DFT results

Q: What does HSE give for Pt3Au2Cu (space group No. 164) (remark: without LO-TO splitting)?
A: The top zone-centre optical mode is 231 1/cm.

Task: estimate the r²SCAN result for La3SnP4 (space group No. 221).
Answer: crystal density 5.083 g/cm³, average nearest-neighbor distance 2.997 Å, lattice parameter a 5.994 Å, mean Sn–neighbor distance (6 nearest neighbors) 2.997 Å and mean La–neighbor distance (6 nearest neighbors) 2.997 Å

Q: What does GGA-PBEsol give for Ta5Mo2 (space group I4/mmm) (remark: without LO-TO splitting)?
A: The top zone-centre optical mode is 234 1/cm.

Q: What does DFT-LDA give for LaZn2HgSi (space group No. 107)?
A: The near-Fermi-level density of states (DOS, window half-width ≈ 0.2 eV) is 0.264 states/eV per atom.

Q: What does PBEsol+D3 give for InAlN2 (space group No. 115) (pressurized to 6 GPa)?
A: The mean atomic volume is 12.3 Å3/atom.

Task: estimate the PET-MAD-S 1.6 (machine-learned potential) result for CsRbLi2Hg2Se4 (space group No. 35) (remark: without LO-TO splitting).
Answer: top zone-centre optical mode 346 1/cm

Task: estimate the DFT-LDA result for CuAu-type copper indium disulfide.
Answer: elastic modulus C44 38.20 GPa, Poisson's ratio (Hill) 0.349, polycrystalline P-wave velocity 4.941 km s⁻¹, transverse acoustic velocity vT in polycrystalline form 2.381 km s⁻¹ and θD from the mean sound velocity 292.9 K
In experiments on CuInS2 (chalcopyrite, I-42d), the Debye temperature is 264 K.

Task: estimate the HSE result for Ca3Al2As4 (space group C2/c) (+2.4% biaxial strain in the (010) plane, other dimensions held).
Answer: calculated band gap 1.81 eV

Task: estimate the r2SCAN+SOC result for BaPt4Cd (space group No. 216).
Answer: mean atomic volume 19.5 Å3/atom

Task: estimate the r2SCAN+D3(BJ) result for Bi4Sb2S3 (space group No. 164).
Answer: lowest q = 0 optical phonon frequency ν_opt (minus sign if imaginary) -51.42 1/cm

Task: estimate the PET-OMat-S (machine-learned potential) result for Cd4SSe3 (space group No. 160) ((0001) in-plane biaxial strain of +2%).
Answer: mean atomic volume 29.6 Å3/atom

Task: estimate the GGA-PBEsol result for SrSnO3 (space group R-3).
Answer: elastic modulus C44 46.81 GPa, Γ-point frequency of the computational cell's topmost phonon branch 594.2 1/cm, Poisson's ratio (Hill) 0.325, polycrystalline P-wave velocity 5.614 km s⁻¹, transverse acoustic velocity vT in polycrystalline form 2.861 km s⁻¹ and θD from the mean sound velocity 389.6 K

Q: What does r²SCAN give for ScIn3AlN5 (space group No. 160) (uniaxially strained by +1% along [1-100])?
A: The mean atomic volume is 14.4 Å3/atom.

Task: estimate the SevenNet-0 (machine-learned potential) result for MgHfPd2 (space group No. 225).
Answer: heat of formation -0.72 eV/atom

Q: What does DFT-LDA give for AlBNP (space group No. 25) (remark: doubtful: it includes the strain energy of another functional's geometry)?
A: The heat of formation is -0.53 eV/atom.

Q: What does GGA-PBEsol give for Cs3K2AuSb2 (space group No. 166) ((0001) in-plane biaxial strain of +1.2%)?
A: The mean atomic volume is 40.5 Å3/atom.

Q: What does r²SCAN give for CsRb2BiF6 (space group No. 146) ((0001) in-plane biaxial strain of -0.5%)?
A: The lattice parameter a is 6.913 Å, the unit-cell parameter c is 16.90 Å, the crystal density is 4.465 g/cm³, the average nearest-neighbor distance is 2.428 Å, the minimum first-shell distance around F is 2.206 Å and the maximum distance from F to its first-shell neighbors is 2.332 Å.

Task: estimate the r²SCAN result for Cs3Rb3Zn2HgTe3 (space group No. 44).
Answer: mean Zn–neighbor distance (8 nearest neighbors) 3.816 Å

Q: What does WC give for Li2SrTe2 (space group No. 164)?
A: The average electron effective mass is 0.61 m₀.

Task: estimate the r²SCAN result for Nb2Co3Al (space group No. 65).
Answer: lowest q = 0 optical phonon frequency ν_opt (minus sign if imaginary) 50.70 1/cm

Q: What does r²SCAN give for RbMgCuSe2 (space group No. 67)?
A: The static εr is 9.2.

Task: estimate the BEEF-vdW result for Sc2As (space group No. 129).
Answer: near-Fermi-level density of states (DOS, window half-width ≈ 0.2 eV) 0.818 states/eV per atom

Task: estimate the HSE03 result for Mg3Co2Ga (space group No. 123) (remark: doubtful: it relaxed to a cell whose proportions differ from the given one's by over 8%).
Answer: magnetic moment 0.60 μB/atom

Q: What does HSE give for NiAs-type BaO (space group P63/mmc)?
A: The calculated direct gap Eg,dir is 3.840 eV.
In experiments on BaO (NaCl type, Fm-3m), the smallest direct gap is 3.98 eV (single crystal, 2 K, direct gap at X point).

Q: What does r²SCAN give for HfZrS2Se2 (space group No. 12) (remark: doubtful: it includes the strain energy of another functional's geometry)?
A: The heat of formation is -1.69 eV/atom.

Task: estimate the HSEsol result for Nb2S (space group No. 129).
Answer: near-Fermi-level density of states (DOS, window half-width ≈ 0.2 eV) 0.460 states/eV per atom

Task: estimate the HSE result for LaTe2 (lanthanum ditelluride) (space group No. 12) (remark: doubtful: it includes the strain energy of another functional's geometry).
Answer: heat of formation -1.50 eV/atom

Task: estimate the GGA-PBEsol result for LiLa2C3O9F (space group No. 187).
Answer: average electronic part of the relative permittivity 3.254, zero-frequency electronic refractive index (directional average) 1.804 and birefringence Δn (ne − no) -0.188

Task: estimate the GGA-PBEsol result for MgCdZn2Te4 (space group P-42m) (remark: doubtful: two programs disagree under PBEsol).
Answer: zero-frequency electronic refractive index (directional average) 2.836

Task: estimate the HSE06+BSE result for Sc3AlO6 (space group No. 148).
Answer: exciton binding energy (lowest direct state) 0.793 eV, spectral position of the lowest-energy bright exciton 5.563 eV and refractive index at 589 nm including excitonic effects 2.049

Task: estimate the DFT-LDA result for Ga2SiSe (space group No. 122) ((100) in-plane biaxial strain of -1%).
Answer: ΔE vs. the undeformed cell 1.451 meV per atom and mean biaxial stress (tension positive) -0.989 GPa

Q: What does GGA-PBEsol give for RaSnCl5F (space group No. 8)?
A: The heat of formation is -1.85 eV/atom.